free pair of neutral tellurium and tantalum atoms, lowest-energy state found, with respect to the isolated atoms | scalar-relativistic LDA (remark: not checked against measurements) | interatomic potential energy U(r) at r = 0.4 Å: 8257.9 eV | interatomic potential energy U(r) at r = 0.45 Å: 5691.9 eV | interatomic potential energy U(r) at r = 0.5 Å: 4051.1 eV | interatomic potential energy U(r) at r = 0.6 Å: 2203.2 eV | interatomic potential energy U(r) at r = 0.7 Å: 1256.4 eV | interatomic potential energy U(r) at r = 0.8 Å: 738.8 eV
gas-phase dissociative ionization e⁻ + Hf(OEt)2 → Hf(OEt)⁺ + OEt + 2 e⁻ | B2GP-PLYP-D3(BJ)//ωB97X-D3(BJ) (remark: not checked against measurements; a structure keeps a stray imaginary mode) | thermochemical onset at 0 K: 11.22 eV
bare Mo(110), reaction aniline → NHPh* + H* (by N-H scission), 1.12 nm² cell | rev-vdW-DF2//r²SCAN+rVV10 (remark: r2SCAN+rVV10 missed its lab check on barriers) | transition-state energy relative to the adsorbed state: 0.90 eV | E_TS − E(separated reactants): -2.26 eV
the reaction AlH(CH3)Cl* → AlHCl* + CH3* on Al/Rh-terminated RhAl(110) | harmonic transition-state theory on RPBE//rev-vdW-DF2 (remark: a bond is so stretched that an adsorbate may be little more than its pieces) | 300 °C reverse rate constant per site at unit coverages, log10(k/s⁻¹): 8.9
InGaZnO4 (amorphous, low density, 5.53 g/cm³), Ga atom (bonded to 4 O at 1.84 to 1.88 Å), no defects, quench #4 | HSE06 on r²SCAN geometries (remark: such values missed their lab check; a learned potential made the glass) | ⁷¹Ga C_Q: -13.5 MHz
non-crystalline In–Ga–Zn oxide with [In]:[Ga]:[Zn] = 5:1:3, O atom (bonded to 2 In and 1 Ga; 3.79 Å from the defect) at an O vacancy holding one H (charge +1; as H on metal; the missing O was bonded to 3 In and 1 Zn; nearest metals Zn at 1.6 Å, In at 2.1 Å, In at 2.6 Å, Zn at 3.0 Å and In at 3.0 Å) | DFT (r2SCAN) (remark: not checked against measurements; a learned potential made the glass; without the cell's charged background, about 0.2 eV higher per unit of positive charge; with the core hole its sign may differ) | initial-state ΔBE(O 1s) vs. the O mean in the defect-free film: -0.15 eV | O 1s binding energy shift without final-state effects, relative to the same atom in the absence of the defect: 0.09 eV
titanium-doped HfO2 in the polar Pca2_1 phase, Ti on 6.25% of cation sites, Hf30Ti2O64 SQS (one configuration), (001) film strained biaxially by -3%, collective polarization reversal, o-t-o path | r²SCAN+rVV10 (remark: not checked against measurements; the tetragonal structure is no minimum here, so the path may pass by others) | ΔE_sw (switching barrier): 99.2 meV per formula unit | ΔE(reversed − initial), same dopant site occupancy: 2.1 meV per formula unit | half the switched polarization along c: 65.2 μC/cm2
the gas-phase reaction Al(C2H5)2Br → AlH(C2H5)Br + C2H4 | ωB97M-V//PBE0-D3(BJ) (remark: this method missed its lab check) | reaction enthalpy at 298 K: 125.8 kJ/mol
vacant O site near the boundary between non-crystalline Al2O3 and non-crystalline InGaZn4O7, 5.1 Å into the amorphous Al2O3 from interface 2, total charge +1, reaction: H in the O vacancy → the vacancy + H on a nearby anion | HSE06 + transition-state theory with a kT/h prefactor (remark: one path at one site in one model; may include a change elsewhere in the stack; not checked against measurements) | base-10 logarithm of the zero-point-corrected forward rate in s⁻¹ at 125 °C: -17.4 | base-10 logarithm of the zero-point-corrected forward rate in s⁻¹ at 400 °C: -4.8 | log10(k_rev/s⁻¹) with zero-point energy correction at 125 °C: 1.5 | log10(k_rev/s⁻¹) with zero-point energy correction at 400 °C: 6.4
tetragonal PTO in No. 99, C_Ti | DFT (r2SCAN) | nearest-neighbor C-O distance (charge state +2): 1.26 Å | displacement of C from the lattice site in charge state +2: 1.04 Å | nearest-neighbor C-O distance (charge state 0): 1.27 Å | displacement of C from the lattice site in charge state 0: 1.02 Å
gas-phase reaction S(NEtMe)2 → S(NEtMe) + NEtMe | PBE0-D3(BJ) (remark: not checked against measurements) | ΔH_diss(298 K) of the bond: 189.4 kJ/mol | reaction entropy at 298 K and 1 bar: 211 J/(mol K)
CH3NCH(ads) → CH3NC(ads) + H(ads) on Al-terminated γ-TiAl(110) | rev-vdW-DF2 (remark: not checked against measurements) | Δ_rE for separately adsorbed species: -0.40 eV